| Compound | Symmetry | Theory | Result |
|---|---|---|---|
| Ag1 P1 Sr2 | R$\bar{3}$m | r²SCAN+rVV10 | m$_n$* parallel to the (001) plane 0.27 m0; m$_e$* along c 0.34 m0 |
| Br6 Rb2 Sc1 Tl1 | R$\bar{3}$ | r²SCAN+rVV10 | m$_n$* parallel to the (001) plane 2.0 m0; m$_e$* along c 3.4 m0 |
| LuAl3C3 | P63/mmc | r2SCAN meta-GGA | m$_n$* parallel to the (001) plane 0.25 m0; m$_e$* along c 0.61 m0 |
| Cl4 Ir1 K1 | C2/c | r²SCAN+rVV10 | electron m* (∥ b) 3.1 m0; electron effective mass at 7° from the a axis 3.6 m0; electron effective mass at 7° from c* 8.4 m0 |
| ordered GeSe$_{0.5}$S$_{0.5}$ | Pmc2$_1$ | r²SCAN+rVV10 | m$_e$* along c 0.15 m0; electron m* (∥ b) 0.74 m0; effective electron mass in the a direction 1.0 m0 |
| Cr2 Hf1 Mn1 S6 | R3 | r2SCAN meta-GGA | m$_n$* parallel to the (001) plane 1.2 m0; m$_e$* along c 1.5 m0 |
| Mg1 Nb1 O6 Ta1 | P$\bar{3}$1c | r2SCAN meta-GGA | m$_n$* parallel to the (001) plane 1.9 m0; m$_e$* along c 5.7 m0 |
| RbNa2VO4 | I-42m | r2SCAN meta-GGA | m$_n$* parallel to the (001) plane 2.5 m0; m$_e$* along c 2.6 m0 |
| Br2 F1 K1 | P4/mmm | r²SCAN+rVV10 | m$_n$* parallel to the (001) plane 2.3 m0; m$_e$* along c 0.16 m0 |
| CaYAgSe3 | P21/m | r2SCAN meta-GGA | electron effective mass at 4° from the a axis 0.32 m0; electron m* (∥ b) 0.34 m0; electron effective mass at 4° from c* 1.9 m0 |
| Al1 H1 Na1 Sb1 | R$\bar{3}$m | r2SCAN meta-GGA | m$_n$* parallel to the (001) plane 0.23 m0; m$_e$* along c 0.65 m0 |
| La2ScCrSe6 | P21/c | r2SCAN meta-GGA | electron m* (∥ b) 0.62 m0; electron effective mass at 8° from the a axis 0.84 m0; electron effective mass at 8° from c* 1.9 m0 |
| Ra2 Se2 Te1 | I4/mmm | r²SCAN+rVV10 | m$_n$* parallel to the (001) plane 1.1 m0; m$_e$* along c 0.29 m0 |
| C4H12N2NiO6S2 | P21/c | r²SCAN+rVV10 | effective electron mass in the a direction 11 m0 |
| Cs3Rb3Te2Se4 | P-62m | r²SCAN+rVV10 | m$_n$* parallel to the (001) plane 47 m0; m$_e$* along c 0.099 m0 |
| K1 Li1 Se1 | P4/nmm | r2SCAN meta-GGA | m$_n$* parallel to the (001) plane 0.33 m0; m$_e$* along c 0.28 m0 |